Calculations on Ti3Mn2Pd (P4/mmm) with SevenNet-0 (machine-learned potential) yield a bulk elastic modulus of 180 GPa.
With SCAN0, we obtain for LiAgSe (F-43m) (at the lattice parameters of LiAgTe) a calculated E<sub>g</sub> (direct) of 1.470 eV.
Calculations on BaSrF2 (R-3m) (+3% biaxial strain in the (0001) plane) with HSE06 yield a lowest ω<sub>opt</sub>(Γ) (< 0 if imaginary) of 70.31 cm-1.
Calculations on Ag<sub>2</sub>In (Fd-3m) with r2SCAN yield a mean density of states in a window of roughly ±0.2 eV centred on E<sub>F</sub> of 0.328 states/eV per atom.
Calculations on In<sub>2</sub>SiS (R-3m) with HSE03 yield a lowest ω<sub>opt</sub>(Γ) (< 0 if imaginary) of 67.35 cm-1.
Calculations on Nb4CN (Cmmm) with r2SCAN yield a lowest ω<sub>opt</sub>(Γ) (< 0 if imaginary) of -69.13 cm-1.
Calculations on ordered Hf<sub>0.5</sub>Ti<sub>0.5</sub>Si<sub>2</sub>C<sub>3</sub> (Cm) with PET-MAD-S 1.6 (machine-learned potential) yield a G<sub>Hill</sub> of 93.73 GPa, a Young's modulus (Voigt–Reuss–Hill average) of 242.2 GPa, a ν (Hill average) of 0.292, a longitudinal sound velocity v<sub>l</sub> (polycrystalline) of 8.055 km/s, an aggregate shear-wave velocity V<sub>S</sub> of 4.364 km/s and a Debye temperature from elastic constants of 641.4 K.
With r2SCAN, we obtain for Ta<sub>4</sub>Nb<sub>4</sub>MnFe (Cmmm) (under uniaxial strain of +2.4% in the [010] direction) a cell length a of 4.460 Å, a lattice parameter b of 16.63 Å, a c-axis length of 4.463 Å, a density of 12.10 g/cm3, a mean nearest-neighbour distance of 2.742 Å and a min. Fe–1NN distance of 2.698 Å.
Calculations on fcc platinum (under uniaxial strain of +1% in the [001] direction) with SCAN yield a bulk resistivity × MFP, basal plane of 3.428 10⁻¹⁶ Ω m², a ρ<sub>0λ</sub> along c of 3.539 10⁻¹⁶ Ω m², a strain energy E<sub>s</sub> of 0.644 meV per atom and a tension-positive uniaxial stress of 1.231 GPa.
With PBEsol, we obtain for K2GaCoO4 (Pm) (remark: doubtful) a directionally averaged hole effective mass (harmonic mean) of 6.134 m₀.
With PBEsol, we obtain for SiS<sub>2</sub> (silicon disulfide) (Fdd2) an ε<sub>s</sub> of 6.3.
With SG4, we obtain for Ta<sub>3</sub>Ru<sub>4</sub>Cu (Pmmm) a cell volume per atom of 14.8 Å3/atom.
With PET-MAD-S 1.6 (machine-learned potential), we obtain for MgAg<sub>2</sub>SiSe<sub>4</sub> (I-42m) (under uniaxial strain of +3% in the [001] direction) a strain energy E<sub>s</sub> of 2.640 meV per atom and a tension-positive uniaxial stress of 1.156 GPa.
With HSE12, we obtain for ordered Cd<sub>0.6</sub>Hg<sub>0.4</sub>Se (I-4m2) (under uniaxial strain of -1% in the [100] direction) a calculated E<sub>g</sub> (direct) of 0.963 eV, a strain energy E<sub>s</sub> of 0.439 meV per atom and a tension-positive uniaxial stress of -0.483 GPa.
Calculations on CoAl<sub>5</sub> (P4/mmm) with LDA yield a mean density of states in a window of roughly ±0.2 eV centred on E<sub>F</sub> of 0.414 states/eV per atom.
With PBEsol, we obtain for YNiBi (P6<sub>3</sub>/mmc) a lowest ω<sub>opt</sub>(Γ) (< 0 if imaginary) of -102.7 cm-1.
Calculations on Ba<sub>4</sub>FeCuO<sub>6</sub> (C2/m) with HSE06 yield a magnetization M of 0.25 μB per atom.
With PBEsol, we obtain for B-type yttrium oxide (under uniaxial strain of +0.75% in the [100] direction) a strain energy E<sub>s</sub> of 0.308 meV per atom and a tension-positive uniaxial stress of 0.980 GPa.
Calculations on CdHg<sub>5</sub>S<sub>4</sub>Te<sub>2</sub> (P3m1) (under uniaxial strain of +2% in the [11-20] direction) with r2SCAN yield an average strain perpendicular to the loading direction of -0.751 %.
With HSE06, we obtain for Mg<sub>3</sub>BeSTe<sub>3</sub> (R3m) an electron band mass of 0.26 m₀.
With r2SCAN, we obtain for YSeO<sub>3</sub>F (P2<sub>1</sub>/m) (under uniaxial strain of +0.75% in the [100] direction) (remark: without LO-TO splitting) a highest Γ-point phonon frequency of 866 cm-1.
With PBEsol, we obtain for MoIrGeSi (Cmmm) a lowest ω<sub>opt</sub>(Γ) (< 0 if imaginary) of 82.29 cm-1, an electron-phonon coupling constant λ of 0.687 and a 300 K electron mean free path of 4.237 nm.
Calculations on CdInPSe (R3m) with PBEsol yield a calculated E<sub>g</sub> (direct) of 0.460 eV.
Calculations on CsRb2LaI6 (R3) with DD-PBE0+SOC yield a calculated electronic band gap of 6.03 eV.